DFT results

| Compound | Symmetry | Case | Functional | Surface energy [J/m²] |
|---|---|---|---|---|
| Sc5Sn | Cmcm | (001) surface | DFT (r2SCAN) | 1.17 |
| Bi2O2Te | I4/mmm | (103) surface | DFT (r2SCAN) | 0.42 |
| Bi8In4CrNb3O28 (01-1) surface | P1, No. 1 | - | DFT (r2SCAN) | 0.68 |
| Y4As2O (103) surface | I4/mmm, No. 139 | - | r2SCAN+rVV10 | 0.98 |
| scheelite-type lutetium vanadate (211) surface | I4_1/a, No. 88 | - | DFT (r2SCAN) | 1.06 |
| Zr5Sn3B (21-30) surface | P6_3/mcm, No. 193 | - | DFT (r2SCAN) | 1.56 |
| Y2Ni2In | Cmmm | (111) surface, no spin | DFT (PBEsol) | 1.28 |
| K2SnO3 | Pnma | (010) surface | DFT (r2SCAN) | 0.47 |
| Ti4CO (100) surface | I4_1md, No. 109 | - | DFT (r2SCAN) | 2.43 |
| ordered Sn0.25Ge0.75 (211) surface | P-4m2, No. 115 | - | r2SCAN+rVV10 | 1.05 |
| Ta6C3N | R3 | (20-25) surface | DFT (r2SCAN) | 3.05 |
| Sc5Ge2 | C2/c | (111) surface | DFT (r2SCAN) | 1.33 |
| K2MnSe2 (100) surface | Ibam, No. 72 | - | DFT (r2SCAN) | 0.31 |
| Zr2Mn3Ir (11-23) surface | R-3m, No. 166 | - | DFT (r2SCAN) | 2.09 |
| La2Mo3O12 (lanthanum(III) molybdate) | C2/c, No. 15 | (010) surface plane | DFT (r2SCAN) | 0.48 |
| Zr4RuPd (112) surface | I422, No. 97 | - | DFT (r2SCAN) | 1.79 |